Calculated properties

| formula | symmetry | case | functional | remark | result |
|---|---|---|---|---|---|
| Cl at the interface of a Σ13 (510)[001] symmetric tilt bicrystal of fcc Cu | - | substituting for Cu, 3.07 solute atoms per nm² | r²SCAN + Landauer transport | this method missed its lab check on pure metals' clean boundaries; may not be converged | solute contribution to the specific grain boundary resistance 0.44 fΩ m²; area-normalized resistance 0.552 fΩ m²; mean reflection coefficient for electrons 38.4 %; Landauer conductance per unit area 0.6959 ×10¹⁵ S/m² |
| solute B(OH)₂-OB(OH)₂ in liquid H2O | - | before any attack on the bond shown by the dash | B3LYP-D4/C-PCM | - | distance between the central B and the leaving O 1.382 Å |
| F at the Σ3 (111)[1-10] symmetric tilt grain boundary in bcc W | - | one solute atom per 0.70 nm² | r²SCAN | not checked against measurements | ΔE_seg,FS from substitutional bulk W, solute in as-cleaved position, negative if bound -6.49 eV |
| gaseous MoCl3(NCMe) | - | name: (acetonitrile)trichloromolybdenum | ωB97M-V//ωB97X-D3(BJ) | - | electronic energy of the S = 1/2 state relative to the S = 3/2 state 0.25 eV |
| monoclinic HfO₂ | #14 | titanium–nitrogen defect pair (Ti_Hf–Nᵢ), charge +3, C1 symmetry | HSE06 at r²SCAN's lattice | the structure may be metastable in r2SCAN | average N–O bond length (3 bonds of the defect N, 96-site supercell) 1.399 Å |
| polar o-Hf₀.₅Zr₀.₅O₂ with 3.12% of the cations replaced by Mg and 1.56% of the O sites left vacant as compensation | - | stress-free, one quasi-random Zr16Hf15MgO63 cell | r²SCAN+rVV10 | not checked against measurements | average ion-clamped dielectric constant ε_∞ 4.83 |
| gas-phase dipolar dissociation e⁻ + MoCl₄(NH₂) → MoCl₄⁻ + NH₂⁺ + e⁻ | - | - | PBE0-D3(BJ)//ωB97X-D3(BJ) | not checked against measurements | thermochemical threshold at 0 K 10.51 eV |
| In-Ga-Zn oxide (amorphous, 1:3:6 metal atomic ratio) | - | Zn atom (bonded to 4 O; to 5 O without the defect; 3.96 Å from the defect) at an O vacancy holding two H (charge 0; as two H on metals; the missing O was bonded to 1 In, 1 Ga and 2 Zn; nearest metals Ga at 1.8 Å, Zn at 1.8 Å, Zn at 2.5 Å, In at 2.9 Å and Zn at 3.5 Å) | LAK on r²SCAN geometries | such values missed their lab check; a learned potential made the glass; includes a lasting rearrangement of the glass | QCC C_Q for Zn-67 20.0 MHz |